First-principles data

Formula  Space group  observed  Method  Remark  Theoretical band gap [eV]
Sr6YGa(BO3)6  R-3  -  GW (G₀W₀@r2SCAN)  -  7.65
Rb3Re2NCl10  I4/mmm  -  DFT-HSE06  -  2.10
lithium nickel palladium germanide (Li4NiPdGe2)  P-4m2  -  DFT-HSE06  -  0.00
erbium sulfide (Er2S3)  P21/m  Er2S3 (monoclinic, P21/m): band gap 2.58 eV (single crystal)  DFT-HSE06  4f levels left out  1.96
thorium osmium germanide (ThOs2Ge2)  I4/mmm  -  DFT-HSE06  -  0.00
Tl3Mn2PdCl9  P-3m1  -  DFT-HSE06  -  2.27
Ni-Pt-Zn compound NiPt6Zn5  Immm  -  DFT-r2SCAN  -  0.00
LiSbBr6  C2/m  -  r2SCAN+rVV10  -  0.85
BiSb7Te12  C2/m  -  DFT-HSE06  -  0.48
Ba3Sr3Sb4As2  P-62m  -  DFT-HSE06  -  0.52
Ni-Pd-Ga compound NiPdGa2  P21  -  DFT-r2SCAN  -  0.00
potassium chromium telluride (KCr5Te8)  C2/m  -  r2SCAN+rVV10  -  0.00
Pt(SO4)2  C2/m  -  DFT-HSE06  -  3.63
lithium cobalt iron oxide (LiCoFeO4)  Imma  -  r2SCAN+U  -  1.71
CoSn3(PO4)4  Pm  -  DFT-HSE06  -  2.09
CaPtH6  R-3m  -  DFT-r2SCAN  -  2.64
Cs2BaCeF8  I-4m2  -  DFT-HSE06  -  4.55
SrIrIO6  P312  -  DFT-r2SCAN  -  1.33
Ta3MoSe2S6  Imm2  -  r2SCAN+rVV10  -  0.00
calcium nickel nitride (Ca6NiN5)  P63/mcm  -  DFT-HSE06  -  1.41
CsRb2PdF5  P4/mbm  -  DFT-HSE06  -  4.70
thallium plutonium oxide (Tl5Pu3O12)  P-62m  -  DFT-HSE06  -  0.00
BaLaAlTe4  P21/m  -  DFT-HSE06  -  1.25
tantalum cobalt boride (TaCoB)  Pnma  -  DFT-r2SCAN  -  0.00